gaseous SnH2(NH2)2, name: diamidodihydridotin by binary-encounter-Bethe (BEB) theory on G0W0 levels//ωB97X-D3(BJ) (remark: not checked against measurements) -> electron-impact TICS at 70 eV 10.5 Å², electron-impact TICS at 100 eV 10.1 Å², electron-impact TICS at 200 eV 7.79 Å², electron-impact TICS at 500 eV 4.49 Å², electron-impact TICS at 1000 eV 2.70 Å²
gaseous Ti(OMe)4(OH2), name: aquatetramethoxotitanium by binary-encounter-Bethe (BEB) theory on G0W0 levels//ωB97X-D3(BJ) (remark: not checked against measurements) -> electron-impact TICS at 70 eV 26.2 Å², electron-impact TICS at 100 eV 26.1 Å², electron-impact TICS at 200 eV 21.6 Å², electron-impact TICS at 500 eV 13.1 Å², electron-impact TICS at 1000 eV 8.06 Å²
gaseous SiClI, name: chloroiodosilylene by binary-encounter-Bethe (BEB) theory on G0W0 levels//ωB97X-D3(BJ) (remark: not checked against measurements) -> electron-impact TICS at 70 eV 12.4 Å², electron-impact TICS at 100 eV 11.4 Å², electron-impact TICS at 200 eV 8.29 Å², electron-impact TICS at 500 eV 4.55 Å², electron-impact TICS at 1000 eV 2.68 Å²
gaseous MgI(OH), name: hydroxoiodomagnesium by binary-encounter-Bethe (BEB) theory on G0W0 levels//ωB97X-D3(BJ) (remark: not checked against measurements) -> electron-impact TICS at 70 eV 10.3 Å², electron-impact TICS at 100 eV 9.52 Å², electron-impact TICS at 200 eV 7.11 Å², electron-impact TICS at 500 eV 4.00 Å², electron-impact TICS at 1000 eV 2.39 Å²
gaseous NbFCl2, name: dichlorofluoroniobium by binary-encounter-Bethe (BEB) theory on G0W0 levels//ωB97X-D3(BJ) (remark: not checked against measurements) -> electron-impact TICS at 70 eV 12.7 Å², electron-impact TICS at 100 eV 12.4 Å², electron-impact TICS at 200 eV 9.91 Å², electron-impact TICS at 500 eV 5.86 Å², electron-impact TICS at 1000 eV 3.57 Å²
gaseous ZnCl(OPh), name: chloro(phenoxo)zinc by binary-encounter-Bethe (BEB) theory on G0W0 levels//ωB97X-D3(BJ) (remark: not checked against measurements) -> electron-impact TICS at 70 eV 21.0 Å², electron-impact TICS at 100 eV 20.8 Å², electron-impact TICS at 200 eV 17.0 Å², electron-impact TICS at 500 eV 10.4 Å², electron-impact TICS at 1000 eV 6.49 Å²
gaseous BPhCl2, name: dichloro(phenyl)borane by binary-encounter-Bethe (BEB) theory on Hartree-Fock orbitals with an ωB97M-V threshold (remark: not checked against measurements) -> electron-impact TICS at 70 eV 19.5 Å², electron-impact TICS at 100 eV 18.9 Å², electron-impact TICS at 200 eV 14.9 Å², electron-impact TICS at 500 eV 8.70 Å², electron-impact TICS at 1000 eV 5.26 Å²
gaseous Ga(allyl)3, name: tris(allyl)gallium by binary-encounter-Bethe (BEB) theory on G0W0 levels//ωB97X-D3(BJ) (remark: not checked against measurements) -> electron-impact TICS at 70 eV 27.7 Å², electron-impact TICS at 100 eV 26.8 Å², electron-impact TICS at 200 eV 21.2 Å², electron-impact TICS at 500 eV 12.6 Å², electron-impact TICS at 1000 eV 7.74 Å²
gaseous Sb(iPr)Cl2, name: dichloro(isopropyl)antimony by binary-encounter-Bethe (BEB) theory on G0W0 levels//ωB97X-D3(BJ) (remark: not checked against measurements) -> electron-impact TICS at 70 eV 20.3 Å², electron-impact TICS at 100 eV 19.3 Å², electron-impact TICS at 200 eV 14.7 Å², electron-impact TICS at 500 eV 8.38 Å², electron-impact TICS at 1000 eV 5.01 Å²
gaseous Ni(OH)(acac), name: (acetylacetonato)(hydroxo)nickel by binary-encounter-Bethe (BEB) theory on G0W0 levels//ωB97X-D3(BJ) (remark: not checked against measurements) -> electron-impact TICS at 70 eV 20.0 Å², electron-impact TICS at 100 eV 20.4 Å², electron-impact TICS at 200 eV 17.5 Å², electron-impact TICS at 500 eV 11.1 Å², electron-impact TICS at 1000 eV 6.99 Å²
gaseous InCp3, name: tris(cyclopentadienyl)indium by binary-encounter-Bethe (BEB) theory on G0W0 levels//ωB97X-D3(BJ) (remark: not checked against measurements) -> electron-impact TICS at 70 eV 41.8 Å², electron-impact TICS at 100 eV 40.3 Å², electron-impact TICS at 200 eV 31.8 Å², electron-impact TICS at 500 eV 18.6 Å², electron-impact TICS at 1000 eV 11.3 Å²
gaseous RuMe(CO)2, name: dicarbonyl(methyl)ruthenium by binary-encounter-Bethe (BEB) theory on G0W0 levels//ωB97X-D3(BJ) (remark: not checked against measurements) -> electron-impact TICS at 70 eV 15.9 Å², electron-impact TICS at 100 eV 15.7 Å², electron-impact TICS at 200 eV 12.9 Å², electron-impact TICS at 500 eV 7.83 Å², electron-impact TICS at 1000 eV 4.80 Å²
gaseous ZnMe2(PMe3), name: dimethyl(trimethylphosphine)zinc by binary-encounter-Bethe (BEB) theory on G0W0 levels//ωB97X-D3(BJ) (remark: not checked against measurements) -> electron-impact TICS at 70 eV 22.6 Å², electron-impact TICS at 100 eV 22.1 Å², electron-impact TICS at 200 eV 17.9 Å², electron-impact TICS at 500 eV 10.9 Å², electron-impact TICS at 1000 eV 6.75 Å²
gaseous Zr(OMe)4(CO), name: carbonyltetramethoxozirconium by binary-encounter-Bethe (BEB) theory on G0W0 levels//ωB97X-D3(BJ) (remark: not checked against measurements) -> electron-impact TICS at 70 eV 27.3 Å², electron-impact TICS at 100 eV 27.2 Å², electron-impact TICS at 200 eV 22.4 Å², electron-impact TICS at 500 eV 13.6 Å², electron-impact TICS at 1000 eV 8.32 Å²
gaseous GaCl(NMe2)2, name: chlorobis(dimethylamido)gallium by binary-encounter-Bethe (BEB) theory on G0W0 levels//ωB97X-D3(BJ) (remark: not checked against measurements) -> electron-impact TICS at 70 eV 23.2 Å², electron-impact TICS at 100 eV 22.6 Å², electron-impact TICS at 200 eV 18.2 Å², electron-impact TICS at 500 eV 10.9 Å², electron-impact TICS at 1000 eV 6.70 Å²
gaseous GeMe(NMe2), name: (dimethylamido)(methyl)germanium by binary-encounter-Bethe (BEB) theory on G0W0 levels//ωB97X-D3(BJ) (remark: not checked against measurements) -> electron-impact TICS at 70 eV 15.9 Å², electron-impact TICS at 100 eV 15.2 Å², electron-impact TICS at 200 eV 11.7 Å², electron-impact TICS at 500 eV 6.70 Å², electron-impact TICS at 1000 eV 4.02 Å²